Task: estimate the r2SCAN result for Se4Ti5 in I4/m.
Answer: average self-force constant of Ti 148 N/m and average self-force constant of Se 144 N/m

Task: estimate the r2SCAN result for Co4MnSe8 in F-43m.
Answer: one-dimensional rms displacement of Co atoms at 298 K 0.085 angstrom, one-dimensional rms displacement of Mn atoms at 298 K 0.088 angstrom and one-dimensional rms displacement of Se atoms at 298 K 0.088 angstrom

Task: estimate the r2SCAN result for La5B4N9 in Pbcm.
Answer: one-dimensional rms displacement of La atoms at 0 K 0.033 angstrom, one-dimensional rms displacement of B atoms at 0 K 0.051 angstrom and one-dimensional rms displacement of N atoms at 0 K 0.059 angstrom

Q: What does r2SCAN + spin-orbit coupling give for InIr2Nb2Sb in I-42d (remark: The undoped crystal's own electrons and holes change the coefficient by 10 μV/K or more up to 10¹⁸ per cm³ at 600 K and up to 10¹⁹ at 900 K, and the second set's often at heavier doping and lower temperature too. Those values, of which some even have their sign reversed, hang on the gap, and on giving electrons and holes the same relaxation time. HSE06 gives these bands a gap of 1.00 eV)?
A: The undoped thermopower S at 300 K with relaxation time inversely proportional to the DOS is -340 μV/K, the undoped thermopower S at 600 K with relaxation time inversely proportional to the DOS is -129 μV/K and the undoped thermopower S at 900 K with relaxation time inversely proportional to the DOS is -132 μV/K.

Task: estimate the HSE06 + spin-orbit coupling result for conduction electrons in CuLaOS in P4/nmm.
Answer: peak thermoelectric power factor per relaxation time at 600 K for a thermopower magnitude of 100 μV/K or more 13 ×10¹⁰ W/(m K² s)

Task: estimate the r2SCAN result for β-CdP2 (at 600 K).
Answer: median heat-carrier MFP 150 nm, median vg of heat-carrying phonons 2.3 km/s and median lifetime of heat-carrying phonons 47 ps

Q: What does HSE06 + spin-orbit coupling give for p-type transport in O2Si in C2221?
A: The maximum S²σ/τ at 300 K is 13 ×10¹⁰ W/(m K² s), the maximum S²σ/τ at 600 K is 27 ×10¹⁰ W/(m K² s) and the maximum S²σ/τ at 900 K is 34 ×10¹⁰ W/(m K² s).

Q: What does r2SCAN give for Ni3Sn-type MoRh3?
A: The maximum phonon frequency is 253 cm-1, the average phonon frequency ⟨ω⟩ is 181 cm-1, the θD (from mean phonon frequency) is 347 K, the largest gap in the vibrational density of states (VDOS) is 0 cm-1, the vibrational energy at 0 K is 33.6 meV per atom and the specific heat at constant volume at 298 K is 0.231 J/g·K.

Task: estimate the r2SCAN+rVV10 and r2SCAN result for Pd3Rb2Se4 in Fddd.
Answer: position of the strongest infrared absorption band 218 cm-1, highest infrared intensity among the vibrational modes 67.8 km/mol, total integrated IR intensity 348 km/mol and maximum polar LO phonon wavenumber 253 cm-1

Q: What does r2SCAN+U and HSE06 give for MnO6WZn in P42nm?
A: The largest squared electromechanical coupling factor for thickness-shear vibration is 1.6 %, the largest effective e31 of a substrate-clamped film is 0.66 C m⁻² and the maximum harvesting FOM (e31,f)²/(ε_0ε_r) is 1.8 GPa.

Task: estimate the r2SCAN result for Pt2Mo-type Ni2V (at 600 K).
Answer: cutoff frequency for 50% of the phonon heat transport 157 cm-1 and cutoff frequency for 90% of the phonon heat transport 239 cm-1

Task: estimate the r2SCAN result for CrIn2O8Te in Cmmm (at 300 K).
Answer: cubic force at classical thermal amplitudes (% of harmonic) 14, four-phonon scattering as a percentage of all scattering of heat-carrying phonons 6 and tunnelling contribution as a percentage of thermal conductivity 2